LDA predicts that monoclinic Ge9SnSi2 [Cm, monoclinic] has an atomic volume of 22.5 Å³/atom.

SevenNet-l3i5 (machine-learned potential) predicts that a substitutional S impurity at the N site in zinc blende gallium mononitride [F-43m, cubic] (on 1 of 16 sublattice sites) has a substitutional energy of 0.87 eV.

r2SCAN gives BaFe2PAs [I4mm] a near-Fermi-level density of states (DOS, window half-width ≈ 0.2 eV) of 0.544 states/eV per atom.

AM05 gives tetragonal V2BiLuO8 [I-4, tetragonal] (remark: doubtful: it includes the strain energy of another functional's geometry) a heat of formation of -2.51 eV atom⁻¹.

In the lab, Co (Fm-3m) shows a mean surface energy of 2.282 J/m² (high temperature, near melting point). SevenNet-l3i5 (machine-learned potential) predicts that the (111) surface of Co [Fm-3m] (12.2 Å film) has an E_surf of 1.88 J/m^2.

PET-MAD-S 1.6 (machine-learned potential) gives SnPb3F8 [Pm-3m] a K_0 of 75 GPa.

PBEsol predicts that tetragonal ZnPtZr2 [P4mm, tetragonal] has a unit-cell edge length a of 3.348 Å, a cell length c of 6.464 Å, a calculated density of 10.15 g cm⁻³, an average distance from each atom to its closest neighbor of 2.783 Å and a shortest interatomic contact of 2.734 Å.

optB88-vdW predicts that the (11-20) surface plane of trigonal ordered Ga0.5Al0.5P [P3m1, trigonal] (d_slab = 5.8 Å) has an electron affinity χ of 4.58 eV.

PBEsol gives cubic In4FeMnO8 [F-43m, cubic] (remark: not the ground state) a magnetization M of 0.65 μ_B/atom.

PBEsol gives orthorhombic Ga2NbScSb2 [Amm2, orthorhombic] an atomic volume of 19.4 Å³/atom.

LDA gives the (100) surface plane of monoclinic ZnMg5O6 [C2/m, monoclinic] (d_slab = 19.2 Å) (remark: doubtful: it includes the strain energy of another functional's geometry) an E_surf of 1.24 J/m^2.

PBE predicts that triclinic SiGe3N4O2 [P1, triclinic] has an electron band mass of 0.37 m₀.

MACE-MPA-0 (machine-learned potential) gives a substitutional Fe impurity at the Cu site in C16 CuAl2 (on 1 of 8 sublattice sites) a substitutional energy of -0.57 eV.

HSE06@PBE gives the (010) surface plane of monoclinic NbTaO5 [Cm, monoclinic] (d_slab = 9.6 Å) a calculated band gap of 4.08 eV.

LDA predicts that orthorhombic SnSi2CGe2 [Imm2, orthorhombic] has an atomic volume of 18.6 Å³/atom.

PBEsol gives the (11-20) surface plane of rhombohedral Al2GaInSb4 [R3m, rhombohedral] (d_slab = 11.0 Å) an E_surf of 0.54 J/m^2.

PBEsol predicts that Ti2NbTa2C5 [R3m] has a near-Fermi-level density of states (DOS, window half-width ≈ 0.4 eV) of 0.307 states/eV per atom.

HSE06 gives a two-dimensional (2D) nanosheet of monoclinic TiZrHf2S8 [P2/m, monoclinic] (1 ML) a calculated direct band gap of 1.584 eV.

PBEsol predicts that Hf substituting for Ti in TiWSi4 [F222] (1 in 6) has a substitutional energy of 0.54 eV.

LDA gives tetragonal lanthanum dialuminide [I4_1/amd, tetragonal] a near-Fermi-level density of states (DOS, window half-width ≈ 0.4 eV) of 0.588 states/eV per atom.

LDA predicts that the (11-20) surface plane of rhombohedral TiVCN [R3m, rhombohedral] (d_slab = 4.4 Å) has a near-Fermi-level density of states (DOS, window half-width ≈ 0.2 eV) of 0.506 states/eV per atom.

SevenNet-l3i5+D3(BJ) (machine-learned potential) gives In substituting for Zn (site 2 of 2) in MgZn3O4 [I-42m] (1 in 12) a substitutional energy of 0.59 eV.

r2SCAN gives a substitutional Ta impurity at the Mo site in tetragonal ordered W0.5Mo0.5O3 [P4/nmm, tetragonal] (on 1 of 4 sublattice sites) a substitutional energy of -1.47 eV.

optB88-vdW predicts that trigonal Zn2Mg2S3Se [P3m1, trigonal] (remark: doubtful: it includes the strain energy of another functional's geometry) has a heat of formation of -1.22 eV atom⁻¹.